Calculated properties

single-layer ZrS3/Ir(111) by r2SCAN+rVV10 with HSE06 band edges (remark: the sheet didn't stay whole; this method failed a lab check: a barrier's change between two contacts, against spectra) => electron barrier height 0.287 eV, hole barrier height 1.737 eV